[SevenNet-l3i5 (machine-learned potential)] Ag₅Al₇ (space group P2/m, no. 10), Sn incorporated on the Al sublattice (next to 7 Ag and 5 Al), 1 of 14 replaced: substitution energy = 0.47 eV